Simulation summary

La4IrO7 (C2/m), -4.5% uniaxial strain along [010], other dimensions held
functional: r2SCAN meta-GGA
density of states within about 0.4 eV of the Fermi level: 0.118 states/eV per atom
energy relative to the unstrained cell: 34.04 meV/atom
uniaxial stress, positive in tension: -16.15 GPa

Ti6RhPd (Pm-3)
functional: HSE12s
density of states within about 0.2 eV of the Fermi level: 1.071 states/eV per atom